optB88-vdW run on Al₃AsPSb (#20), neutral Sb_P, pure-element reservoirs, 24-atom supercell (remark: doubtful: it includes the strain energy of another functional's geometry) finished: formation enthalpy = 1.53 eV
vdW-DF3-opt1 run on SbSe₄Ti, neutral V_Sb in a sheet, pure-element reservoirs, 36-atom supercell (remark: doubtful: it includes the strain energy of another functional's geometry) finished: formation enthalpy = 1.72 eV
HSE06+D3(BJ) run on Hf₃S₇SeTa (#156), neutral V_S (site 4 of 7), pure-element reservoirs, 36-atom supercell (remark: doubtful: it includes the strain energy of another functional's geometry) finished: formation enthalpy = 2.91 eV
MACE-MPA-0 (machine-learned potential) run on CdMgO₈Zn₆ (#156), neutral Mg_Zn (site 1 of 2), pure-element reservoirs, 32-atom supercell finished: formation enthalpy = -2.39 eV
PET-OMat-S (machine-learned potential) run on Cu₈ScSn₃ (#156), neutral Hᵢ, pure-element reservoirs, 36-atom supercell finished: formation enthalpy = 0.17 eV
PBEsol run on CdHg₃Te₇Zn₃ (#160), neutral Zn_Hg (site 2 of 3), pure-element reservoirs, 42-atom supercell finished: formation enthalpy = -0.54 eV
LDA run on Mo₂Se₈VW (#25), neutral Moᵢ, pure-element reservoirs, 24-atom supercell (remark: doubtful: it includes the strain energy of another functional's geometry) finished: formation enthalpy = 1.13 eV
r2SCAN run on Al₂Ga₅InN₈ (#156), neutral Alᵢ, pure-element reservoirs, 48-atom supercell finished: formation enthalpy = 5.46 eV
PBEsol run on perovskite F₃KV, neutral Vac_F, pure-element reservoirs, 40-atom supercell (remark: not the ground state) finished: formation enthalpy = 5.78 eV
MACE-MPA-0+D3(BJ) (machine-learned potential) run on AlGeTe3, neutral Te vacancy in a sheet, 40-atom cell, from the pure elements finished: formation enthalpy = 0.65 eV
OFR2 run on TaNb14Sb (P4/mmm), neutral Nb vacancy (site 1 of 5), 32-atom cell, from the pure elements (remark: doubtful: it includes the strain energy of another functional's geometry) finished: formation enthalpy = 2.95 eV
rVV10 run on PtSe₄Sn (#164), neutral V_Se (site 1 of 4), pure-element reservoirs, 48-atom supercell finished: formation enthalpy = 1.88 eV